At the r2SCAN level, HfW4VN6 in No. 156 (remark: not the ground state; doubtful) shows a theoretical band gap of 0.00 eV.
According to LDA, rocksalt MgSe in No. 225 has a volume of 20.0 Å³/atom.
According to rSCAN, NaTlAg2Te2 in No. 164 has a theoretical smallest direct gap of 0.665 eV.
According to r2SCAN, Na5H4F in No. 166 has an electron effective mass of 0.51 m_e.